Computed values

## substitutional nitrogen impurity (N_O) in amorphous In-Ga-Zn-O of composition In:Ga:Zn = 1:2:1, O site, d(O–Zn) = 1.87, 1.91 Å and d(O–In) = 1.99 Å in the pristine structure, EF = E_CBM, chemical potentials from ½N₂ and ½O₂
HSE06 hybrid DFT results
remark: a learned potential made the glass; not checked against measurements, and a related check on crystals missed; one site in one model
E^f (q = -1): 3.50 eV